Simulation summary

Compound	Symmetry	Method	Remark	Result
tetragonal W-Ti compound W5Ti3	P-4m2	PET-MAD-S 1.6 (machine-learned potential)	-	VRH shear modulus G 92.79 GPa; E_Hill 241.8 GPa; single-crystal elastic constant C11 399.9 GPa; single-crystal elastic constant C12 99.65 GPa; single-crystal elastic constant C13 120.8 GPa; single-crystal elastic constant C33 357.5 GPa
Hg2SSe	Pmn21	PBEsol	-	VRH shear modulus G 14.91 GPa; E_Hill 41.05 GPa; isotropic Poisson ratio (VRH) 0.377; polycrystalline longitudinal sound velocity 3.095 km/s; transverse wave speed cT in a polycrystalline solid 1.377 km/s; θD from elastic constants 154.1 K
rhombohedral LaBiFeAlO6	R3	PBEsol	not the ground state	VRH shear modulus G 79.46 GPa; E_Hill 205.2 GPa; single-crystal elastic constant C11 292.7 GPa; single-crystal elastic constant C12 136.6 GPa; single-crystal elastic constant C13 90.53 GPa; single-crystal elastic constant C33 262.7 GPa
NbPdAl	P63/mmc	SevenNet-0 (machine-learned potential)	-	VRH shear modulus G 41.04 GPa; E_Hill 114.4 GPa; single-crystal elastic constant C11 251.7 GPa; single-crystal elastic constant C12 161.8 GPa; single-crystal elastic constant C13 141.2 GPa; single-crystal elastic constant C33 229.6 GPa
HfZrWC2	R3m	SevenNet-0 (machine-learned potential)	-	VRH shear modulus G 82.39 GPa; E_Hill 221.7 GPa; single-crystal elastic constant C11 355.4 GPa; single-crystal elastic constant C12 162.3 GPa; single-crystal elastic constant C13 190.1 GPa; single-crystal elastic constant C33 357.1 GPa
orthorhombic CdZn3Te3S	Amm2	PET-MAD-S 1.6 (machine-learned potential)	-	VRH shear modulus G 20.61 GPa; E_Hill 54.18 GPa; Γ-point frequency of the computational cell's topmost phonon branch 266.0 cm⁻¹; excess enthalpy over a mechanical mixture of Amm2 CdZn3S4 and Amm2 CdZn3Te4 15.28 meV per atom; isotropic Poisson ratio (VRH) 0.314; polycrystalline longitudinal sound velocity 3.746 km/s
tetragonal Ca-Sr-Zn compound CaSr3Zn2	P4mm	SevenNet-0 (machine-learned potential)	-	VRH shear modulus G 7.88 GPa; E_Hill 20.49 GPa; single-crystal elastic constant C11 34.53 GPa; single-crystal elastic constant C12 9.38 GPa; single-crystal elastic constant C13 12.15 GPa; single-crystal elastic constant C33 20.80 GPa
orthorhombic MgS (magnesium sulfide)	Pmmn	PBEsol	-	VRH shear modulus G 14.01 GPa; E_Hill 37.77 GPa; isotropic Poisson ratio (VRH) 0.348; polycrystalline longitudinal sound velocity 5.593 km/s; transverse wave speed cT in a polycrystalline solid 2.697 km/s
rhombohedral Ga3AlN3P	R3m	PET-OMat-S (machine-learned potential)	-	VRH shear modulus G 80.28 GPa; E_Hill 200.2 GPa; single-crystal elastic constant C11 256.7 GPa; single-crystal elastic constant C12 81.67 GPa; single-crystal elastic constant C13 58.54 GPa; single-crystal elastic constant C33 274.6 GPa
trigonal RbCdInBr6 (rubidium cadmium indium bromide)	P312	PBEsol	-	VRH shear modulus G 5.16 GPa; E_Hill 13.73 GPa; single-crystal elastic constant C11 28.50 GPa; single-crystal elastic constant C12 14.68 GPa; single-crystal elastic constant C13 9.74 GPa
tetragonal Rh-Pd-Pt compound Rh8PdPt	P4/m	MACE-MPA-0 (machine-learned potential)	-	VRH shear modulus G 124.6 GPa; E_Hill 322.5 GPa; single-crystal elastic constant C11 401.1 GPa; single-crystal elastic constant C12 175.9 GPa; single-crystal elastic constant C13 203.1 GPa; single-crystal elastic constant C33 380.6 GPa
Ag2NaInI4	P2/m	PET-MAD-S 1.6 (machine-learned potential)	-	VRH shear modulus G 7.17 GPa; E_Hill 19.50 GPa; isotropic Poisson ratio (VRH) 0.361; polycrystalline longitudinal sound velocity 2.471 km/s; transverse wave speed cT in a polycrystalline solid 1.153 km/s; θD from elastic constants 120.3 K
monoclinic Rb2LaBiSe4 (rubidium lanthanum bismuth selenide)	P2/m	PET-MAD-S 1.6 (machine-learned potential)	-	VRH shear modulus G 19.35 GPa; E_Hill 48.66 GPa; isotropic Poisson ratio (VRH) 0.258; polycrystalline longitudinal sound velocity 3.372 km/s; transverse wave speed cT in a polycrystalline solid 1.927 km/s; θD from elastic constants 198.2 K
NaGeAs	P3m1	PET-OMat-S (machine-learned potential)	-	VRH shear modulus G 17.74 GPa; E_Hill 44.96 GPa; single-crystal elastic constant C11 77.16 GPa; single-crystal elastic constant C12 20.05 GPa; single-crystal elastic constant C13 14.99 GPa; single-crystal elastic constant C33 45.42 GPa
ZrRuCu2	P4/mmm	PET-OMat-S (machine-learned potential)	-	VRH shear modulus G 74.51 GPa; E_Hill 194.8 GPa; single-crystal elastic constant C11 245.7 GPa; single-crystal elastic constant C12 152.2 GPa; single-crystal elastic constant C13 125.1 GPa; single-crystal elastic constant C33 227.6 GPa
tetragonal Ta-Ni-Cu compound TaNi2Cu	I4/mmm	MACE-MPA-0 (machine-learned potential)	-	VRH shear modulus G 89.49 GPa; E_Hill 233.8 GPa; single-crystal elastic constant C11 266.3 GPa; single-crystal elastic constant C12 150.5 GPa; single-crystal elastic constant C13 172.7 GPa; single-crystal elastic constant C33 293.7 GPa